Computed values

Task: estimate the GGA-PBEsol result for the band of the O-H stretch of OH bonded to Si (one mode per cell) at the reacting site before the step O-SiH2I* + H2O → O-SiH2(OH)* + HI (earlier: SiH2I2 binds at O-H and loses I as HI) on alpha-cristobalite SiO$_2$ (101) surface carrying 4.9 × 10¹⁴ single silanols/cm² (1.6 nm² cell) (remark: not checked against measurements; rough, from few k-points).
Answer: in-plane IR intensity per cell (x + y) 1.8 km/mol